Calculated properties

PBEsol predicts that Cu2In2S3Se [C2] (ε_[010] = +0.5%, uniaxial) has a cell length a of 12.45 Å, a length of lattice vector b of 5.580 Å, a c lattice constant of 5.536 Å, a crystal density of 5.123 g cm⁻³, a mean nearest-neighbour (NN) spacing of 2.346 Å and a shortest center-to-vertex distance in the In coordination polyhedron of 2.493 Å.